DFT results

Formula & Space group & System & Functional & Remark & Result \\
\hline
MgCdSTe & Pmm2 & -4.5% biaxial strain in the (001) plane & PET-MAD-S 1.6+D3(BJ) (machine-learned potential) & - & energy relative to the unstrained structure 17.84 meV atom⁻¹; average in-plane stress (tensile positive) -2.343 GPa \\
Cu₅S₂SeTe₂ & R3m & - & PBEsol & - & calculated bandgap 0.00 eV \\
Al₂B₂P₃Sb & R3m & - & HSE06 & - & calculated bandgap 1.21 eV \\
HgMg3Se4 & P-43m & - & mBJ & - & calculated bandgap 2.35 eV \\
Rh2CuZn3 & Cmmm & - & PBEsol & - & V/N 12.9 Å³/atom \\
TaNiP & P6₃/mmc & - & r²SCAN & - & c-axis resistivity–mean free path product 31.06 10⁻¹⁶ Ω m² \\
Li₂Ag₂TiSe₄ & C222 & - & HSE06 & doubtful & average electron effective mass 0.92 m_e \\
Na₂Ba₂BiSb & P4̄m2 & - & PET-MAD-S 1.6 (machine-learned potential) & - & formation energy -0.96 eV atom⁻¹ \\
Sr₄Sn₄AsP₃ & Cm & - & PBEsol & - & mass density 4.965 g cm⁻³; average distance from each atom to its closest neighbor 2.800 angstrom; length of lattice vector a 8.336 angstrom; lattice parameter b 8.355 angstrom; unit-cell parameter c 9.765 angstrom; β angle of the conventional unit cell 102.3 deg \\
LuRuZn₂ & I4/mmm & - & PET-OMAD-S (machine-learned potential) & without LO-TO splitting & top zone-centre optical mode 207 cm^-1 \\
CuHg₂GaTe₂S₂ & C2 & - & PET-OMat-S (machine-learned potential) & - & VRH shear modulus G 19.21 GPa; VRH Young's modulus 50.58 GPa; maximum zone-centre vibrational frequency of the computational cell 289.2 cm^-1; formation energy referenced to the I4̄2m phases of CuHg₂GaTe₄ and CuHg₂GaS₄ 16.83 meV atom⁻¹; Hill-averaged Poisson ratio 0.316; longitudinal sound velocity v_l (polycrystalline) 3.317 km/s \\
V₂MoCr & F4̄3m & - & MS1 & - & DOS near E_F (about ±0.2 eV) 0.904 states/eV per atom; mean Fermi velocity ⟨v_F⟩ 4.779 10⁵ m/s \\
SmIr₂Si₂ & I4/mmm & - & r²SCAN & - & formation energy -1.09 eV atom⁻¹ \\
Mg₂AuIn & Fm3̄m & - & r²SCAN & - & formation energy -0.32 eV atom⁻¹ \\
α-PbO2-type TiO₂ & - & +2.4% uniaxial strain along [010], other dimensions held & Buckingham (force field) & - & energy relative to the unstrained structure 6.122 meV atom⁻¹; applied uniaxial stress (σ > 0 for tension) 7.978 GPa \\
Ta3V3CN2 & P3m1 & - & HSE06 & - & DOS near E_F (about ±0.2 eV) 0.387 states/eV per atom \\